amorphous SiO2 with 4.1 OH/nm², reaction O-[C5H13O2Si]* + HfCl4 → O-HfCl3* + [C5H13O2Si]Cl at a full inhibitor layer of trimethoxy(propyl)silane (bound by Si(nPr)(OMe)3 + H* → SiC5H13O2* + CH4O; 2.8 per nm²), less one molecule per cell,, in-plane cell area 1.45 nm², pressure of the gas 10 Pa
functional: transition-state theory on r²SCAN+rVV10
remark: not checked against measurements; an unconfirmed saddle; one patch of a glass that a learned potential made; the separated products may be too high; the slab has a lower form; with estimated vibrations
log10 of the net rate per site in s⁻¹, ignoring competing reactions (150 °C): -12.0
log10 of the net rate per site in s⁻¹, ignoring competing reactions (250 °C): -8.4
log10 of the net rate per site in s⁻¹, ignoring competing reactions (350 °C): -7.1